According to r²SCAN with semicore states, an O atom (bonded to 1 In, 1 Ga and 1 Zn at 1.84 to 2.08 Å) in amorphous InGaZnO4 (cooled at 270 K/ps) (defect-free, quenched sample 8) (remark: such values missed their lab check; a learned potential made the glass) has a nuclear quadrupole coupling constant C_Q of ¹⁷O of 4.32 MHz.